DFT results

Compound & System & Functional & Result \\
\hline
β-Si3N4(0001) functionalized with 6.0 NH2 and 6.0 NH per square nanometer & reaction N-H* + Nb(OEt)5 → N-Nb(OEt)4* + EtOH (first ligand exchange), lateral cell size 1.50 nm² & r²SCAN+rVV10 & H-O distance at the transition state (a bond that the reaction forms) 1.17 Å; Nb-N distance at the transition state (a bond that the reaction forms) 2.18 Å; N-H distance at the transition state (a bond that the reaction breaks) 1.34 Å; Nb-O distance at the transition state (a bond that the reaction breaks) 2.27 Å; lower bound on the transition state's imaginary frequency 854 cm-1 \\
α-cristobalite SiO2(101) with 4.9 single silanols per nm² & reaction O-Pd(acac)* + HCOOH → O-Pd(O2CH)* + Hacac (co-reactant's ligand exchange; following O-H* + Pd(acac)2 → O-Pd(acac)* + Hacac; the grafted Pd is bonded to one O and one OH of the surface), 1.63 nm² cell & r²SCAN+rVV10 & H-O distance at the transition state (a bond that the reaction forms) 1.12 Å; Pd-O distance at the transition state (a bond that the reaction forms) 2.02 Å; O-H distance at the transition state (a bond that the reaction breaks) 1.29 Å; Pd-O distance at the transition state (a bond that the reaction breaks, shorter of two) 2.02 Å; Pd-O distance at the transition state (a bond that the reaction breaks, longer of two) 2.57 Å \\